r²SCAN predicts that the (20-1) face of AlAu6Ta2 (C2/m) has a γ_surf of 1.28 J/m2. r²SCAN gives the (100) face of Ga6Co5Mn (Immm) a γ_surf of 1.36 J/m2. r²SCAN predicts that the (11-1) surface of TmTaO4 (P2/c) has a γ_surf of 1.03 J/m2. r²SCAN gives the (10-1) face of Ti3Hf3C2N3 (Cm) a γ_surf of 1.84 J/m2. r²SCAN predicts that the (001) surface of Co4Sc3GaCr4O16 (P2) has a γ_surf of 1.41 J/m2. r²SCAN predicts that the (111) face of W2TiSc (Fm-3m) (remark: perhaps lowered by a distortion) has a γ_surf of 1.58 J/m2. r²SCAN predicts that the (10-12) surface of YZr3N4 (P63mc) has a γ_surf of 1.97 J/m2. r2SCAN+U gives the (100) face of Fe8Y23SbO48 (P1) a γ_surf of 1.05 J/m2. r²SCAN predicts that the (100) face of Ti2BN (Pmma) has a γ_surf of 2.99 J/m2. r²SCAN gives the (10-12) face of Cu4ThLi (P6_3mc) a γ_surf of 1.39 J/m2. r²SCAN gives the (101) face of Ga6CdMg16PbAg8S32 (P-42m) (remark: may be polar) a γ_surf of 0.59 J/m2. r2SCAN+rVV10 predicts that the (10-1) face of Ba2O3 (C2/m) has a γ_surf of 0.46 J/m2. r²SCAN predicts that the (0001) face of ordered Sr0.5Ca1.5PI (R-3m) has a γ_surf of 0.34 J/m2. r²SCAN predicts that the (0001) surface of Nb2O3 (R-3c) has a γ_surf of 0.84 J/m2. r²SCAN gives the (101) face of RhNi2Y3As3 (Cmcm) (spin polarisation off) a γ_surf of 1.40 J/m2. r²SCAN predicts that the (010) surface of Sr5Cu12ZrSi6Se24 (C2) has a γ_surf of 0.18 J/m2.